First-principles data

Within r2SCAN, a (101̄) slab of Sc₃AsTe in P2₁/m, #11 (top layer Te, then Sc) is found to have an outer atoms move out from slab middle (Te) of -0.26 Å.
Within r2SCAN+rVV10, a (201̄) slab of InTeI in P2₁/c, #14 (top layer I, then Te and In) is found to have an outer atoms move out from slab middle (I) of -0.09 Å.
Within r2SCAN+rVV10, a (101) slab of CuCd₂GaTe₄ in I4̄2m, #121 (top layer half a layer of Cu, then Te) is found to have an outer atoms move out from slab middle (Cu) of -1.18 Å.
A (101̄0) slab of NiAs-type TiSb (top layer Sb, then 2 Ti) was studied in r2SCAN, where its outer atoms move out from slab middle (Sb) equals 0.04 Å.